{"formula": "CuHg2AlTe4", "sg": "Pmn21, #31", "xc": "the study of doping limits (r2SCAN, against HSE06's band edges)", "n-type Fermi-level limit below EC [eV]": 0.26, "p-type doping limit above the VBM [eV]": 0.08, "lower of the n-type and p-type doping limits [eV]": 0.08}
{"formula": "Ga2AlAs3", "sg": "I-4m2, #119", "xc": "the study of doping limits (r2SCAN+rVV10, against HSE06's band edges)", "n-type Fermi-level limit below EC [eV]": -0.09, "p-type doping limit above the VBM [eV]": -0.57, "larger of the n-type and p-type doping limits [eV]": -0.09}